Computed values

| compound | symmetry | functional | result |
|---|---|---|---|
| Ba2HgTaO6 | Fm-3m | r²SCAN+rVV10 | plasma frequency along a 3.37 eV; plasma frequency along b 3.37 eV; plasma frequency along c 3.37 eV; highest plasma frequency of any direction 3.37 eV |
| Au4Sn | R-3m | r²SCAN+rVV10 | plasma frequency along a 7.25 eV; plasma frequency along b 7.25 eV; plasma frequency along c 6.53 eV; highest plasma frequency of any direction 7.25 eV |
| Te3Se4 | C2/c | r²SCAN+rVV10 | plasma frequency along a 2.01 eV; plasma frequency along b 2.11 eV; plasma frequency along c 3.47 eV; highest plasma frequency of any direction 3.52 eV |
| Cd3In | Cmcm | r²SCAN+rVV10 | plasma frequency along a 5.77 eV; plasma frequency along b 8.10 eV; plasma frequency along c 8.25 eV; highest plasma frequency of any direction 8.25 eV |
| Sb2As | P-3m1 | r²SCAN+rVV10 | plasma frequency along a 10.64 eV; plasma frequency along b 10.64 eV; plasma frequency along c 10.47 eV; highest plasma frequency of any direction 10.64 eV |
| InBi | P4/nmm | r²SCAN+rVV10 | plasma frequency along a 3.88 eV; plasma frequency along b 3.88 eV; plasma frequency along c 2.93 eV; highest plasma frequency of any direction 3.88 eV |
| RbNi2P2 | Cmcm | DFT-r2SCAN | plasma frequency along a 3.32 eV; plasma frequency along b 4.34 eV; plasma frequency along c 0.49 eV; ratio of the middle to the lowest plasma frequency 6.8 |
| In3Sn | Pm-3m | r²SCAN+rVV10 | plasma frequency along a 9.99 eV; plasma frequency along b 9.99 eV; plasma frequency along c 9.99 eV; highest plasma frequency of any direction 9.99 eV |
| Ge5AsTe4 | I4/mmm | r²SCAN+rVV10 | plasma frequency along a 5.58 eV; plasma frequency along b 5.58 eV; plasma frequency along c 2.26 eV; highest plasma frequency of any direction 5.58 eV |
| KBaHfWO6 | F-43m | r²SCAN+rVV10 | plasma frequency along a 3.53 eV; plasma frequency along b 3.53 eV; plasma frequency along c 3.53 eV; highest plasma frequency of any direction 3.53 eV |
| BiIrSe2 | R-3m | r²SCAN+rVV10 | plasma frequency along a 5.08 eV; plasma frequency along b 5.08 eV; plasma frequency along c 1.03 eV; highest plasma frequency of any direction 5.08 eV |
| InGa3 | Cmcm | r²SCAN+rVV10 | plasma frequency along a 7.15 eV; plasma frequency along b 6.72 eV; plasma frequency along c 7.32 eV; highest plasma frequency of any direction 7.32 eV |
| Ga2Sn2Ge | I-4 | r²SCAN+rVV10 | plasma frequency along a 3.91 eV; plasma frequency along b 3.91 eV; plasma frequency along c 3.11 eV; highest plasma frequency of any direction 3.91 eV |
| SnBi2Sb2 | R-3m | r²SCAN+rVV10 | plasma frequency along a 9.28 eV; plasma frequency along b 9.28 eV; plasma frequency along c 9.55 eV; highest plasma frequency of any direction 9.55 eV |
| Ta2In2CS2 | R-3m | DFT-r2SCAN | plasma frequency along a 6.85 eV; plasma frequency along b 6.85 eV; plasma frequency along c 2.57 eV; mean plasma frequency within the layers in r2SCAN 6.85 eV |
| TaPd2 | Immm | r²SCAN+rVV10 | plasma frequency along a 6.56 eV; plasma frequency along b 3.84 eV; plasma frequency along c 6.13 eV; highest plasma frequency of any direction 6.56 eV |